| Compound | Symmetry | System | observed | Theory | Remark | Result |
|---|---|---|---|---|---|---|
| MgMoN2 | P63/mmc | Ag substituting for Mo, 1 in 8 | - | r2SCAN+rVV10 | - | theoretical energy of the lowest unoccupied state relative to the highest occupied state 0.000 eV |
| Al(001) | P4_132, no. 213 | film thickness 10.4 Å | Al (fcc, Fm-3m): work function 4.41 eV ((001) face) | r²SCAN | - | work function φ 4.10 eV |
| YPdAl5 | P4/mmm, no. 123 | neutral V_Al (12-fold site), 28-atom simulation cell | - | r²SCAN | - | average outward movement of the atoms coordinating the defect site -0.012 Å; largest displacement of a host atom 0.033 Å |
| Mg2Ni3As | R-3m, no. 166 | Cu_Ni, 1 in every 12 substituted | - | PBEsol | - | mean density of states in a window of roughly ±0.4 eV centred on E_F 0.498 states/eV per atom |
| Cu3Nb2O8 | P-1, no. 2 | vanadium substitutional on niobium, 1 in every 4 substituted | - | PBEsol | not the ground state | cell parameter a 5.129 Å; lattice constant b 5.403 Å; c-axis length 5.962 Å; mean distance between the dopant and its 6 nearest neighbours 1.937 Å; ΔV_atom/V_atom -2.542 % |
| MnAu2Ag | I-4m2 | Pd substituting for Ag, 1 in 9 | - | r²SCAN | - | cell parameter a 4.014 Å; c-axis length 8.346 Å; mean distance between the dopant and its 12 nearest neighbours 2.851 Å; ΔV_atom/V_atom -0.524 % |
| Sr4FeSbO8 | Cmmm, no. 65 | N_O (next to 1 Fe), 1 in every 16 substituted | - | PBEsol | not the ground state | substitution energy 3.76 eV |
| In8GaSn6 | R-3, no. 148 | Mg_In (13-fold site), 1 in every 16 substituted | - | PBEsol | - | mean density of states in a window of roughly ±0.4 eV centred on E_F 0.480 states/eV per atom |
| WTiC2 | P31m | (10-10) surface, 14.8 Å film | - | HISS | - | work function φ 5.13 eV |
| BaYBSe4 | P21/m | Sr substituting for Ba, 1 in 8 | - | r²SCAN | - | cell parameter a 6.478 Å; lattice constant b 6.710 Å; c-axis length 8.576 Å; mean distance between the dopant and its 8 nearest neighbours 3.303 Å; ΔV_atom/V_atom -0.568 % |
| PdCuGaO4 | Imma, no. 74 | neutral Cu_Pd, 28-atom supercell, referenced to the pure elements | - | LDA | doubtful: it includes the strain energy of another functional's geometry | formation energy E_f 0.38 eV |
| TaW3Mo4 | Immm, no. 71 | - | - | MS-B86bl | doubtful: it includes the strain energy of another functional's geometry | formation energy -0.06 eV atom⁻¹ |
| TaNbMo2 | Cmm2 | - | - | r²SCAN | - | theoretical band gap 0.00 eV |
| trirutile MgBi2O6 | - | Li_Bi, 1 in every 8 substituted | - | vdW-DF | doubtful: it includes the strain energy of another functional's geometry | substitution energy 3.02 eV |
| CaAuAl | P31m, no. 157 | neutral V_Ca, 27-atom supercell, referenced to the pure elements | - | r²SCAN | - | formation energy E_f 2.41 eV |
| InAl3P3Sb | R3m, no. 160 | neutral V_Al (next to 1 P and 3 Sb), 32-atom simulation cell | - | r²SCAN | - | largest local magnetic moment (spin contribution) 0.369 μB |